| Crystal | Space group | System | Method | Remark | Result |
|---|---|---|---|---|---|
| a single Sb adatom on Mo(100) | - | - | PBEsol | not checked against measurements | adsorption energy relative to the free atom (negative = bound) -5.720 eV |
| initially bare anatase TiO2(001), after replacing 5.5 O per nm² by 2 Cl each | - | 1.28 nm² cell | r2SCAN+rVV10 | a rebuilt layer, which a real surface needn't reach; from a provisional projection; the starting surface has a lower form | average ICOHP of the intact Ti–O back bonds before surface modification (lifted surface Ti bonded to 3 added Cl) -2.69 eV; mean ICOHP of unbroken Ti–O backbonds after surface modification (lifted surface Ti bound to 3 added Cl) -6.24 eV |
| SnF4(001) | - | ligand transfer F* + SiCl3(CH3) → Cl* + SiFCl2(CH3), which hands Cl to a top Sn atom (originally bonded to 6 F), 1.65 nm² cell | rev-vdW-DF2//r2SCAN+rVV10 | r2SCAN+rVV10 missed its lab check on barriers | activation energy from the adsorbed state 0.80 eV; transition-state energy relative to the separated reactants 0.52 eV; reverse barrier from the adsorbed products 1.66 eV; overall barrier including desorption (largest rise from any state to a later one) 0.80 eV |
| gas-phase dissociative electron attachment e⁻ + MoO2(NH2)(iPr-amd) → MoO2(NH2) + iPr-amd⁻ | - | iPr-amd: N,N'-diisopropylacetamidinato | r2SCAN-D4//ωB97X-D3(BJ) | not checked against measurements | 0 K thermochemical threshold energy 1.94 eV |
| monoclinic ZrO2 | P21/c | Ir on Zr's site, net spin 3 μB at charge +2 and 2 μB at charge +1 | r2SCAN | the spin is unsure; this method missed its lab check | (2+/1+) charge transition level above the VBM 0.64 eV; (2+/1+) charge transition level below the CBM 3.51 eV |
| Pca2₁ ZrO2 with 3.12% Zn on cation sites, compensated by vacancies on 1.56% of O sites | - | uniform cation-plane-crossing switching path through Pbcm (oxygen crosses), (001) film, ε_biax = +2%, one quasirandom Zr31ZnO63 cell | r2SCAN+rVV10 | - | V‡ per cation site 33.81 Å3; computed E_gap (at the transition state) 3.4 eV |
| Ge(100)-p(2×2) + 3.1 S/nm², adsorbed on the bare buckled-dimer surface | - | periodic surface cell, 1.28 nm² in area | RPBE//r2SCAN+rVV10 | a rebuilt layer, which a real surface needn't reach; r2SCAN+rVV10 missed its lab check on level shifts | vacuum-level shift ΔE_vac from the unmodified surface, with the slab-interior potential as reference 0.91 eV |
| amorphous In-Ga-Zn oxide (In:Ga:Zn = 1:1:2) | - | O atom (neighbours Zn at 1.91 Å (which has 3 O), Zn at 1.94 Å (4 O), Zn at 2.01 Å (4 O), Zn at 2.14 Å (4 O); 3.49 Å from the defect) at an O vacancy holding one H (charge 0; as H on metal; the missing O was bonded to 2 In and 2 Zn; nearest metals In at 2.0 Å, Zn at 2.1 Å, In at 2.2 Å, Zn at 2.2 Å and Zn at 3.5 Å) | HSE06 on r2SCAN geometries | a learned potential made the glass; this form is never the stable one in HSE06 | s-channel spin population in the atom's projector augmented-wave sphere 0.003 electrons; p component of the local spin magnetization in the PAW sphere 0.032 electrons |
| hydroxylated α-Al2O3(0001), with 15.3 bridging OH per nm² | - | gain peak (mostly the umbrella of CH3 bonded to Si) in the infrared difference spectrum (after less before, reacting groups only, field normal to the surface, 20 cm-1 line width) of the step O-H* + O-SiMe2(NMe2)* → (O)2SiMe2* + HNMe2 (earlier: SiMe2(NMe2)2 binds at O-H and loses NMe2 as HNMe2), 1.4 nm² cell | r2SCAN+rVV10 | not checked against measurements; the product may have lower forms | per-cell gain in infrared absorption intensity, given as that of one equally tall line 29 km/mol |
| V_C near the Al2O3/4H-SiC(0001) interface | - | 4H-SiC(000-1) C face against Al2O3, interface 2, 5.9 Å into the 4H-SiC, 4 Si nearest neighbours | HSE06 | one site in one model; this method missed its lab check | defect level (+1/0) above EV of a-Al2O3 4.24 eV; energy from the +1/0 transition level up to the amorphous Al2O3 CBM 1.20 eV; thermodynamic transition level ε(0/-2) relative to the 4H-SiC valence band maximum 2.82 eV; 0/-2 ionization level below the CBM of 4H-SiC 0.32 eV; defect level (0/-2) above EV of a-Al2O3 5.39 eV; energy from the 0/-2 transition level up to the amorphous Al2O3 CBM 0.05 eV |
| 4H-SiC(0001) with one OH on every top-layer Si atom | - | ordered monolayer of the aminosilane C15H35NSi (O-H* + R-SiMe2(NMe2) → O-SiMe2R* + HNMe2, R = undecyl), surface density 3.05 molecules per nm², 1 in each cell | BEEF-vdW on rev-vdW-DF2 geometries | not checked against measurements; on the hexagonally stacked one of this polytype's two terraces; the reference surface relaxed to a lower form | monolayer formation energy per molecule from the uncoated substrate and the vapor (negative values favorable) -0.52 eV |
| gaseous WO(NMe2) | - | name: (dimethylamido)oxotungsten | G0W0@ωB97X-D3(BJ)//ωB97X-D3(BJ) | not checked against measurements | vertical ionization energy from occupied level 7 (counted from the HOMO, degenerate levels as one) 11.4 eV; vertical ionization energy from occupied level 8 (counted from the HOMO, degenerate levels as one) 11.8 eV; vertical ionization energy from occupied level 9 (counted from the HOMO, degenerate levels as one) 12.1 eV; vertical ionization energy from occupied level 10 (counted from the HOMO, degenerate levels as one) 12.1 eV; vertical ionization energy from occupied level 11 (counted from the HOMO, degenerate levels as one) 13.0 eV; vertical ionization energy from occupied level 12 (counted from the HOMO, degenerate levels as one) 13.9 eV |
| monoclinic As2Te3 | - | vanadium dopant on an arsenic site, 4i Wyckoff site, 6 Te neighbours, mean distance 2.87 Å | r2SCAN+rVV10 | - | no. of unpaired electrons for defect charge 0 2; no. of unpaired electrons for defect charge -1 3; local magnetic moment on the V atom in charge state 0, within its PAW sphere 1.96 Bohr magnetons; local magnetic moment on the V atom in charge state -1, within its PAW sphere 2.38 Bohr magnetons |
| RhSi | Pnma, no. 62 | titanium diffusion by exchange with a vacancy, replacing rhodium, paired with a rhodium vacancy, b the shortest and c the longest axis | RPBE on r2SCAN geometries | not checked against measurements | Eb(solute–vacancy), with Eb > 0 for attraction 0.28 eV |
| the gas-phase dissociation Fe(C6H6)(C4H6) → Fe(C6H6) + 1,3-C4H6 | - | ligand: butadiene | ωB97M-V//ωB97X-D3(BJ) | not checked against measurements; the double hybrid and the other functionals disagree; spin-contaminated | dissociation energy at 0 K 2.10 eV |
| Sc_Mo defect 1.2 Å beneath the Si-terminated hexagonal MoSi2(10-11) surface | - | - | rev-vdW-DF2 | - | height h of Sc above the top atoms of the bare surface -0.79 Å; off-center displacement of Sc 0.42 Å; nearest Sc–Si separation 2.66 Å; atoms-in-molecules (AIM) charge of scandium 1.35 e; maximum host-atom displacement 0.31 Å |
| P42/nmc-phase Hf0.5Zr0.5O2 with 3.12% Ga and 3.12% Sc cation substitution, compensated by vacancies on 1.56% of the O sites | - | zero external stress, random alloy modelled by one Hf15Zr15GaScO63 SQS | r2SCAN+rVV10 | not checked against measurements; the tetragonal cell is distorted, and is tetragonal only on average | average ion-clamped dielectric constant ε∞ 4.87 |
| NiSi2 | Fm-3m, no. 225 | F at a vacancy trap on the Si sublattice, F adjacent to 1 Si and 1 Ni, including the cost of creating the Si vacancy, relative to gas-phase F2 and pure silicon | RPBE on rescaled r2SCAN geometries | not checked against measurements | solution energy E_sol excluding zero-point energy -0.62 eV; heat of solution with the ZPE correction calculated in r2SCAN -0.59 eV |
| zircon-type O4SiZr | - | fluorine dopant on an oxygen site adjacent to a zirconium vacancy, charge 0, spin 1/2, about C1 symmetry, nucleus: O with 1 Si at 1.69 Å and 1 Zr at 2.41 Å, with the most spin | r2SCAN on HSE06 geometries | this charge is never the stable one; in a test radical the isotropic part was over 25% off the all-electron value | ¹⁷O isotropic hyperfine coupling constant -89.0 MHz; axial component of the ¹⁷O hyperfine tensor, (A∥ − A_iso)/2 -123 MHz |
| P substituting for Ni at the coincidence interface of Pnma NiSi(010) with two sheets of graphene | - | one solute atom per 1.13 nm², matched at 4:21 surface cells, rotated by 12.6°, graphene strained by 2.4% and 1% | rev-vdW-DF2 | not checked against measurements; an idealized interface, with no sites tried inside the graphene | E_seg at the most stable segregation site, relative to a substitutional site in bulk NiSi (negative if bound) -2.85 eV |
| NZr | Fm-3m, no. 225 | sheared along [001] on (110), cell otherwise free to relax | PBEsol | - | τ_true(γ = 21%) 29.2 GPa; τ_true(γ = 24.5%) 34.3 GPa; τ_true(γ = 28%) 39.2 GPa; τ_true(γ = 31.5%) 43.5 GPa |
| gaseous GaCl3(thf) | - | name: trichloro(tetrahydrofuran)gallium | G0W0@ωB97X-D3(BJ)//ωB97X-D3(BJ) | not checked against measurements | vertical ionization energy from occupied level 14 (counted from the HOMO, degenerate levels as one) 18.3 eV; vertical ionization energy from occupied level 15 (counted from the HOMO, degenerate levels as one) 18.6 eV; vertical ionization energy from occupied level 16 (counted from the HOMO, degenerate levels as one) 21.0 eV; vertical ionization energy from occupied level 17 (counted from the HOMO, degenerate levels as one) 21.1 eV; vertical ionization energy from occupied level 18 (counted from the HOMO, degenerate levels as one) 24.1 eV; vertical ionization energy from occupied level 19 (counted from the HOMO, degenerate levels as one) 24.7 eV |
| Ni3Si | Pm-3m | Mn migration by the interstitial mechanism | r2SCAN | - | manganese Bader net charge in the minimum-energy state 0.76 e; μ(Mn) in the lowest-energy state 3.40 Bohr magnetons; ΔV_rel (ground state) 22.3 Å3; shortest Mn-Ni distance in the lowest-energy state 2.49 Å; shortest Mn-Si distance in the lowest-energy state 2.60 Å |
| polar orthorhombic (Pca21) Hf0.5Zr0.5O2 with Zn on 3.12% of the cation sites and compensating vacancies on 1.56% of the O sites | - | (111) film at +2% biaxial strain, one quasi-random Zr16Hf15ZnO63 cell, uniform polarization reversal with the polar and spacer layers swapping roles | r2SCAN+rVV10 | - | mean anion displacement relative to the cations 0.499 Å; mean effective charge of an anion over its switching displacement -1.95 e |